Crystal; Symmetry; System; Method; Remark; Result; experimental value
rutile vanadium dioxide; -; ferromagnetic; DFT-PBE; -; formation energy from the elements -2.5 eV/atom; VO2 (tetragonal, P42/mnm): formation enthalpy = -713 kJ/mol
Ag₅NiSn₂; Pmm2, #25; at a pressure of 3 GPa; vdW-DF2; -; average DOS within approximately ±0.2 eV of the Fermi level 0.395 states/eV per atom; -
ordered Hf₀.₂₅Zr₀.₇₅O₂; Amm2, #38; -3% uniaxial deformation along [001]; DFT-PBE; -; "longest Hf–neighbour distance in the first coordination sphere 2.079 Å; strain averaged over the two transverse directions 0.315 %"; -
BiNiO₃ (bismuth nickelate); R3c, #161; biaxial ε_∥ = +3%, (11-20) plane; DFT-PBE; -; average volume per atom 12 Å³/atom; -
ordered Si₀.₅Ge₀.₅O₂; Cmmm, #65; -; r2SCAN+D3(BJ); -; average volume per atom 8 Å³/atom; -
BaZrO2; R3m; -3% uniaxial strain along [0001], other dimensions held; DFT-PBE; -; "average nearest-neighbor distance 2.175 Å; shortest bond length from Ba to its first coordination sphere 2.620 Å; longest Ba–neighbour distance in the first coordination sphere 2.620 Å"; -
GeSc₂Te₄; -; 2D form; DFT-r2SCAN; doubtful; E_vac − E_F 5.0 eV; -
Nb₂Mo₂CP₃; P3m1, #156; -; PET-MAD-S 1.6 (machine-learned potential); -; "Voigt–Reuss–Hill shear modulus 134.6 GPa; VRH-averaged elastic modulus E 329.6 GPa; elastic tensor component C11 323.1 GPa; elastic tensor component C12 106.4 GPa; elastic tensor component C13 129.2 GPa; elastic tensor component C33 446.3 GPa"; -
CrTi₆C₄Nb; P-6m2, #187; -; DFT-PBE; -; "average DOS within approximately ±0.4 eV of the Fermi level 0.588 states/eV per atom; spin polarization around the Fermi energy 3.50 %; maximum spin magnetic moment on a single atom 2.452 μ_B"; -
PTaO₄; Cmmm, #65; +3% uniaxial deformation along [010]; DFT-PBEsol; without LO-TO splitting; maximum zone-center phonon frequency (no LO-TO splitting) 773 cm⁻¹; -
ordered Hf₀.₅Zr₀.₅O₂; P-4m2, #115; -; r2SCAN+SOC; -; average volume per atom 11 Å³/atom; -
Na₂TaNbO₆; Pmm2, #25; -; DFT-r2SCAN; -; longest O–neighbour distance in the first coordination sphere 2.121 Å; -
CuAu-ordered In₀.₅Ga₀.₅Sb; -; ε = +1.6% along [100], all other strain components zero; PET-OMat-S (machine-learned potential); -; lowest ω_opt(Γ) (< 0 if imaginary) 41.08 cm⁻¹; -
Sr₂RuSnO₆; P4/mmm, #123; -; DFT-r2SCAN; -; net spin moment 0.2 μ_B/atom; -
CuAlTi₂O₆; R3, #146; biaxial ε_∥ = -1.5%, (0001) plane; AM05+U; doubtful; effective mass of electrons 3.73 m_e; -
C54 titanium disilicide; Fddd, #70; at a pressure of 4 GPa; DFT-r2SCAN; -; average DOS within approximately ±0.2 eV of the Fermi level 0.333 states/eV per atom; -